Computed values

Crystal, Space group, System, Method, Remark, Result
"hydroxylated monoclinic HfO2(001), with 7.6 bridging OH per nm², then modified (OH replaced by Cl: 1.9 per nm²)", -, "recoil ejection of HfCl from the surface, T = 0 K, supercell area 1.06 nm², outward normal recoil of the whole HfCl species, with its Hf atom 2.25 Å deeper than the topmost atom and 5 Hf–O bonds to the surface", r2SCAN molecular dynamics, "not checked against measurements; may be off, as the trajectory didn't conserve energy well; it passes close to another atom; the threshold for a recoil of one of its atoms alone could be quite different", threshold recoil energy (at which the Hf leaves as HfClO(OH)) 19.9 eV
gas-phase protolysis Ru(CH3)Cp(CO)2 + HCl → Ru(CH3)Cl(CO)2 + CpH, -, -, ωB97X-D3(BJ) (ωB97X-V for some structures), -, "activation entropy at 298 K and 1 bar (from separated reactants, singlet path) -130.1 J/(mol K); zero-point contribution to the activation enthalpy (from separated reactants, singlet path) -2.2 kJ/mol"
O on B's site beside O on N's site in free-standing monolayer h-BN, -, -, r2SCAN+rVV10, the same atoms are lower as another defect; depends on the cell's size; not checked against measurements, "formation energy when neutral (from O2 gas, α-B and N2 gas) 3.27 eV"
MgZnO₂, "Pmc2₁, no. 26", "substitutional sodium on the magnesium site (NaMg), alloy with ordered site occupancies", DD-RSH-CAM, the host's gap may be too wide; this method missed its lab check, transition level above valence band (+1/0) 1.66 eV; transition level below conduction band (+1/0) 4.07 eV; transition level above valence band (0/-1) 2.28 eV; transition level below conduction band (0/-1) 3.45 eV
otherwise clean Si0.75Ge0.25(001)-2×1, -, "band of the Si-H stretch of SiH bonded to Ge and two Si (one mode per cell) at the reacting site before the step H* + H* → H2(g) (at the two atoms of one dimer (Si-H and Si-H)), 2.4 nm² supercell", r2SCAN+rVV10, -, harmonic wavenumber 2160 cm-1; anharmonic wavenumber (Morse estimate) 2079 cm-1; harmonic wavenumber with D in place of H 1553 cm-1
cubic diamond (carbon), -, "complex of a substitutional beryllium impurity and a substitutional silicon impurity (BeC–SiC), charge 0, atom: Si with 6 C at 1.80 to 2.27 Å and 1 Be at 1.95 Å, part of the defect", HSE06 ΔSCF on r2SCAN geometries, such values missed their lab check; one k-point can split like atoms by about 0.3 eV; the frozen core may make Si's shifts 10 to 20% too large, core-level Si 2p binding-energy shift (relative to Si on C's site at charge 0) 1.03 eV
"gas-phase oxidative addition Rh(C₂H₄)(acac) + CH₄ → RhH(C₂H₄)(acac)(CH₃), acac = pentane-2,4-dionate", -, acac: acetylacetonate, ωB97M-V//ωB97X-D3(BJ), -, Eckart tunneling factor at the highest transition state (100 °C) 1; Eckart tunneling factor at the highest transition state (200 °C) 1; Eckart tunneling factor at the highest transition state (300 °C) 1; Eckart tunneling factor at the highest transition state (400 °C) 1
a-In-Ga-O (cation ratio In:Ga = 1:5), -, "Ga atom (bonded to 4 O; 3.64 Å from the defect) at an O vacancy holding one H (charge -1; as H on metal; the missing O was bonded to 1 In and 2 Ga; nearest metals Ga at 1.3 Å, Ga at 2.0 Å, In at 2.2 Å, Ga at 3.5 Å and Ga at 3.6 Å)", r2SCAN, "not checked against measurements; a learned potential made the glass; metals trap two of the electrons, and in HSE06 such forms are almost never as stable as charge +1; without the cell's charged background, about 0.2 eV higher per unit of positive charge; with the core hole its sign may differ", initial-state Ga 1s binding-energy shift (relative to its element's mean in the defect-free film) -0.05 eV; initial-state Ga 1s binding-energy shift (relative to the same atom without the defect) -0.07 eV
quartz-type germanium oxide, -, iron interstitial (Feᵢ), r2SCAN with HSE06 band edges, a lower state may be missing; less sure for a partly filled d or f shell; the host's gap may be too narrow, transition level above valence band (+2/+1) 3.99 eV; transition level below conduction band (+2/+1) 1.49 eV; transition level above valence band (+1/-1) 4.63 eV; transition level below conduction band (+1/-1) 0.85 eV
Ni adatom on W(211), -, -, PBEsol, -, distance to the nearest W atom (at the easiest hop's saddle) 2.38 Å; height above the clean surface's outermost atom (at the easiest hop's saddle) 1.16 Å; Bader charge (at the easiest hop's saddle) -0.31 e; magnitude of its Hirshfeld spin moment (at the easiest hop's saddle) 0.00 μB
layered perovskite Sr₄Ti₃O₁₀ (Ruddlesden-Popper type) with Hf occupying 2 of the Ti sites in every 2 formula units, -, "most stable ordering found, relaxed to zero stress, space group P21/c, a ≤ b in the undistorted Ruddlesden-Popper cell, single domain at 0 K, clamped lattice", PBEsol, the same calculation in r2SCAN+rVV10 missed its lab check; the Ruddlesden-Popper cell can't hold tilts that may lower it; functionals disagree over twofold along one direction, lowest principal static permittivity 26.9; middle principal static permittivity 84.7; highest principal static permittivity 102
copper dialuminide, "I4/mcm, no. 140", "randomly placed Rh atoms on Cu sites, mean over directions with stationary atoms, defect-to-lattice-site ratio 2.9:100, or 9% of the copper positions", r2SCAN + Kubo-Greenwood on PBEsol geometries, -, residual resistivity 9.1 μΩ cm; residual resistivity per defect concentration 3.2 μΩ cm per % of sites
diamond cubic Si, Fd-3m, "Au on Si's site next to interstitial vanadium (V, which isn't a vacancy), net spin 2 μB at charge +2 and 1 μB at charge +1", DD-r2SCAN, may be a broken-symmetry spin state; such values missed their lab check, emission width at 0 K (electron capture at charge +2) 0.10 eV
Pca2₁ ZrO₂ with La on 6.25% and Ta on 6.25% of the cation sites, -, "-2% biaxially strained (001) film, disorder represented by a single Zr₂₈La₂Ta₂O₆₄ SQS, concerted polarization flip along the tetragonal pathway", r2SCAN+rVV10, this method missed its lab check; real films switch at far lower fields, intrinsic coercive field from the path's steepest slope (forward) 8.0 MV/cm; intrinsic coercive field from the path's steepest slope (backward) 8.8 MV/cm
free-standing (001) slab of polar orthorhombic (Pca21) Hf₀.₅Zr₀.₅O₂ with 6 cation layers, -, "polar c axis, alternate Hf and Zr layers, 1 × 2 in-plane cell, OH⁻/H⁺ passivation (2 of each, OH⁻ on the positive face, H⁺ on the negative face), 2 Sm-for-Hf substitution and 1 O vacancy per 53 Å² cell, dopants in the outermost cation plane at the positive face", r2SCAN on r2SCAN+rVV10 geometries, not checked against measurements; includes a lasting rearrangement of the host, solution energy (taking up bixbyite Sm2O3 and giving off monoclinic HfO2) -0.497 eV per Sm
cobalt, "P6₃/mmc, no. 194", "free-standing 0.79 nm thick (0001) film, 4 atomic layers thick, top surface covered by an ordered chlorine overlayer at 9.6 atoms nm⁻²", r2SCAN on rescaled PBEsol geometries, a lower magnetic state may have been missed, density of states at the Fermi level (per atom of the conductor) 0.496 states/(eV atom)
"aqueous cleavage of the Ge-Si bond of GeH2-Si on an edge of a ten-atom cage cut from silicon and capped with H, as on a (100) face, with Si elsewhere (a cluster model of SiGe) by HF2⁻", -, "extra explicit H2O: 3, etchant: 1 mol/L, pathway: direct, no adduct", ωB97M-V/C-PCM//B3LYP-D4, this method missed its lab check, "Gibbs energy of the reactant complex relative to the separated reactants (25 °C) 37.7 kJ/mol; Gibbs energy of the transition state relative to the separated reactants (Ge-F forms, Ge-Si breaks and H transfer, 25 °C) 162.5 kJ/mol; Gibbs energy of the product complex relative to the separated reactants (25 °C) 44.4 kJ/mol"
anatase TiO2, I41/amd, "Ni on Ti's site, net spin 2 μB at charge +2 and 1 μB at charge +1", HISS, "the same atoms are lower as another defect; from an extrapolated curve; such barriers missed their lab check, and real ones can be far lower", classical capture barrier from the configuration-coordinate curves (electron capture at charge +2) 0.82 eV
O₃ on Ru(0001) with 1.3 hfac nm⁻² preadsorbed, -, "1.59 nm² cell, hfac: hexafluoroacetylacetonate", RPBE//rev-vdW-DF2, "the same calculation in rev-vdW-DF2 missed its lab check on clean surfaces; an adsorbed state may be short-lived; only a state on top of the layer, and a chemisorbed one may have been missed; it may split as it lands", adsorption energy (negative if bound) 0.04 eV
a-InGaZnO (In:Ga:Zn = 2:3:1), -, "O atom (bonded to 3 In and 1 Ga; 3.03 Å from the defect) at interstitial H (charge +1; as a hydroxyl; nearest metals Ga at 2.5 Å, In at 2.6 Å, In at 2.8 Å, In at 2.8 Å and In at 3.1 Å)", r2SCAN, such values missed their lab check; a learned potential made the glass, quadrupole coupling C_Q of ¹⁷O -2.64 MHz; field-gradient asymmetry η 0.25
substitutional La on the Mo site in freestanding 2H-MoSe₂ monolayer, -, -, dielectric-dependent range-separated hybrid r2SCAN, such values missed their lab check, transition level above valence band (0/-1) 1.22 eV; transition level below conduction band (0/-1) 1.21 eV; transition level relative to the vacuum level (0/-1) -4.76 eV; transition level above valence band (-1/-2) 1.99 eV; transition level below conduction band (-1/-2) 0.44 eV; transition level relative to the vacuum level (-1/-2) -3.99 eV
a-In-Zn-O (cation ratio In:Zn = 1:5), -, "O atom (bonded to 4 Zn at 1.95 to 2.05 Å), defect-free quenched configuration #5", r2SCAN, such values missed their lab check; a learned potential made the glass, quadrupole coupling C_Q of ¹⁷O -2.00 MHz; field-gradient asymmetry η 0.34
rutile stannic oxide, -, "substitutional indium on the tin site (InSn), total magnetization (μB): 1 for q = 0, 0 for q = -1", DD-r2SCAN, -, mass-weighted displacement ΔQ between the charge states (0/-1) 3.35 amu^½ Å; largest displacement of an atom between the charge states (0/-1) 0.17 Å
IrSi, Pnma, interstitial Os, RPBE on r2SCAN geometries, not checked against measurements, solution energy (against bulk Os) 2.58 eV